1. SiOCH model surface of methylated a-SiO₂ (2.8 Si-CH₃/nm², 1.4 OH/nm²), reaction [C4H12NSi]* + Ru(C6H6)(chd) → [C4H12NSi]Ru(C6H6)* + chd (Ru(C6H6)(chd) = (benzene)(1,3-cyclohexadiene)ruthenium) at a full inhibitor layer of bis(dimethylamino)dimethylsilane (bound by SiMe2(NMe2)2 + H* → SiC4H12N* + C2H7N; 0.7 per nm²), cell footprint 1.45 nm², gas pressure set to 10 Pa: transition-state theory on rev-vdW-DF2//r2SCAN+rVV10 (remark: not checked against measurements; from a constrained structure, not a true saddle; one patch of a glass that a learned potential made; the products lie above the transition state; the slab may have a lower form; with estimated vibrations) log10 of the net turnover frequency in s⁻¹ at 150 °C, neglecting competing reactions -24.3, log10 of the net turnover frequency in s⁻¹ at 250 °C, neglecting competing reactions -20.0, log10 of the net turnover frequency in s⁻¹ at 350 °C, neglecting competing reactions -17.2